Simulation summary

r2SCAN with semicore states predicts that an O atom (bonded to 2 In and 2 Ga at 1.90 to 2.30 Å) in a-InGaZnO₄ obtained at a quenching rate of 270 K ps⁻¹ (quenched structure 7, no defects) (remark: such values missed their lab check; a learned potential made the glass) has a quadrupole coupling C_Q of ¹⁷O of 1.30 MHz.